First-principles data

Calculations on a neutral Nb vacancy in Nb3Zn (space group Pm-3n) (32-atom cell, Zn-rich) with DFT (PBEsol) yield a defect formation energy of 2.02 eV.

Calculations on a neutral Se vacancy (site 2 of 5) in MgZn5SSe5 (space group Pm) (24-atom cell) with GW (G₀W₀@r²SCAN) yield a calculated widest gap near the Fermi level of 2.288 eV and a calculated gap between filled and empty levels of 2.288 eV.

With r2SCAN meta-GGA, we obtain for Ba_Rb in Rb2Cu2ZrS4 (space group No. 2) (1 out of 6) a substitution energy of -1.03 eV.

With r²SCAN+SOC, we obtain for a (1 0 0)-oriented Ta4In surface (space group No. 12) (20.3 Å thick layer) (remark: doubtful: it includes the strain energy of another functional's geometry) a surface energy of 3.43 J/m².

With r²SCAN+D3(BJ), we obtain for the (110) surface of In2PSb (space group I-42d) (4.4 Å film) an electron affinity of 3.53 eV.

With HSE06 hybrid DFT, we obtain for neutral V_Zn in BaMgAu2Zn2 (space group No. 12) (supercell size: 24 atoms, reference: pure elements) (remark: doubtful: it includes the strain energy of another functional's geometry) a defect formation energy of 0.84 eV.

With SevenNet-0 (machine-learned potential), we obtain for F_S (site 2 of 6) in Hg2Zn5S6Te (space group No. 160) (1 out of 18) a substitution energy of -1.77 eV.

With r²SCAN+rVV10+SOC, we obtain for a (1 0 0)-oriented Ca2In3 surface (space group No. 43) (8.1 Å thick layer) (remark: doubtful: it includes the strain energy of another functional's geometry) a surface energy of 0.84 J/m².

With EAM (force field), we obtain for a (11-20)-oriented Co5NiCu surface (space group No. 160) (4.9 Å thick layer) a surface energy of 2.16 J/m².

Calculations on an ultrathin sheet of RhNbSe2Te2 (space group No. 6) (layer number N = 1) with HSE06+D3(BJ) (remark: doubtful) yield an electron affinity of 4.94 eV.

Calculations on neutral V_Ti (site 1 of 3) in HfTi5Ga6 (space group No. 71) (36-site supercell) with DFT (PBEsol) yield a density of states within about 0.4 eV of the Fermi level of 0.743 states/eV per atom.

With HSE06 hybrid DFT, we obtain for Ta_Hf in HfPd6Al (space group No. 123) (1 out of 4) a density of states within about 0.4 eV of the Fermi level of 0.188 states/eV per atom.

With DFT (PBEsol), we obtain for TiHg (space group P4/mmm) an energy of formation of -0.14 eV per atom.

Calculations on Cu substituting for Zn (site 2 of 2) in HZn2BO4 (space group P21) (1 in 8) with DFT (PBEsol) yield a net spin moment of the cell of 1 μB and a largest spin moment on one atom of 0.605 μB.

With r2SCAN meta-GGA, we obtain for Ge substituting for Bi in CsNa2Bi (space group Pmmn) (25% Ge) (remark: doubtful) a lattice constant b of 7.628 Å and a lattice constant c of 7.811 Å.

With r2SCAN meta-GGA, we obtain for neutral V_Al (site 4 of 4) in Al6As5Sb (space group No. 146) (48-site supercell) a mean outward shift of the defect site's first shell of neighbours of -0.072 Å and a largest shift of a host atom of 0.175 Å.

With sX-LDA, we obtain for the (010) surface of SrCaHgP2 (space group Cmc21) (8.3 Å film) an electron affinity of 2.20 eV.

With DFT (PBEsol), we obtain for Ag2CuInS4 (space group No. 82) a density of states within about 0.4 eV of the Fermi level of 0.601 states/eV per atom.

Calculations on neutral V_Al in BaAl2Si2 (space group No. 139) (25-site supercell) with HSE03+SOC yield a density of states within about 0.4 eV of the Fermi level of 0.320 states/eV per atom.

Calculations on the (110) surface of BaGaTaO5 (space group C2/c) (10.7 Å film) with rev-vdW-DF2 yield a calculated band gap of 3.56 eV.

With r2SCAN meta-GGA, we obtain for Ga substituting for In in Zr5InPb3 (space group P63/mcm) (1 in 4) a density of states within about 0.4 eV of the Fermi level of 0.624 states/eV per atom.

With HSE06 hybrid DFT, we obtain for a (10-10)-oriented MnNi5 surface (space group No. 189) (11.1 Å thick layer) a work function of 3.98 eV.

Calculations on Cd substituting for Ag in SrScAgTe3 (space group P21/m) (1 in 4) with r2SCAN meta-GGA yield a substitution energy of 0.51 eV.

Calculations on rock-salt cadmium oxide with AM05 yield a density of states within about 0.4 eV of the Fermi level of 0.279 states/eV per atom.

With r2SCAN meta-GGA, we obtain for V8In (space group No. 12) a volume of 14.2 Å³ per atom.

Calculations on a (1 0 0)-oriented ScNbSi surface (space group No. 129) (9.6 Å thick layer) with HSE06 hybrid DFT yield a density of states within about 0.2 eV of the Fermi level of 0.606 states/eV per atom.

With DFT (PBEsol), we obtain for a (1 0 0)-oriented Cs2CuAuCl6 surface (space group No. 139) (7.1 Å thick layer) an ionization potential of 6.10 eV.

Calculations on a (0 1 0)-oriented ZrTiPt2Si2 surface (space group No. 26) (7.4 Å thick layer) with DFT (PBEsol) yield a work function of 4.00 eV.

With rMS-RPBEl, we obtain for K4H3F (space group No. 139) a hole mass (harmonic mean over directions) of 1.451 m_e.

Calculations on the (10-10) surface of Au5Cu (space group P-62m) (12.7 Å film) with r2SCAN meta-GGA (remark: doubtful) yield a work function of 4.94 eV.

With HSE06 hybrid DFT, we obtain for Ta_Ti in ScTi2Fe3 (space group No. 123) (1 out of 8) a density of states within about 0.4 eV of the Fermi level of 0.237 states/eV per atom.

Calculations on Nb substituting for V in CaVB4 (space group P6/mmm) (1 in 4) with optB88-vdW (remark: doubtful: it includes the strain energy of another functional's geometry) yield a substitution energy of -0.04 eV.